Task: estimate the DFT-LDA result for F [R-3m, no. 166] (at 8 GPa).
Answer: electron effective mass 1.13 m_e

Q: What does r2SCAN meta-GGA give for HfZr3TiO10 [R3m]?
A: The electron effective mass is 3.44 m_e.

Q: What does HSE06 hybrid DFT give for ilmenite-type ZnGeO3 (+0.75% shear strain between [0001] and [1-100])?
A: The electron effective mass is 0.27 m_e.

Q: What does r2SCAN meta-GGA give for TaNO [C2/m, no. 12] (-0.8% biaxial strain in the (100) plane) (remark: doubtful)?
A: The electron effective mass is 0.85 m_e.

Q: What does GGA-PBEsol give for HgZn2Cd2STe4 [P1, no. 1]?
A: The electron effective mass is 0.05 m_e.

Q: What does PBEsol+U+D3(BJ) give for Cs2NaInCl6 [Fm-3m, no. 225]?
A: The electron effective mass is 0.42 m_e.

Q: What does r2SCAN meta-GGA give for Cd3SnTe3S [Cm]?
A: The electron effective mass is 0.34 m_e.

Task: estimate the DFT-LDA result for alpha-CF4 (at 0.5 GPa).
Answer: electron effective mass 1.45 m_e

Task: estimate the DFT-LDA result for K2MnF4 [Fmmm, no. 69].
Answer: electron effective mass 0.54 m_e

Task: estimate the r2SCAN meta-GGA result for Ag2PbSiO4 [P-6m2, no. 187].
Answer: electron effective mass 0.98 m_e

Task: estimate the rVV10 result for SnClI [Pnma].
Answer: electron effective mass 0.45 m_e

Task: estimate the r2SCAN meta-GGA result for ordered Ga0.6Al0.4As [I-4m2, no. 119] (+1.5% uniaxial strain along [100]).
Answer: electron effective mass 0.09 m_e